Calculated properties

## YScPdZn (P4mm)
r2SCAN meta-GGA results
modulus of rigidity: 36.5 GPa
Young's modulus E: 96.0 GPa
Poisson's ratio ν: 0.32
ρ_calc: 6.33 g/cm3
K: 87.1 GPa
universal anisotropy index A^U: 0.10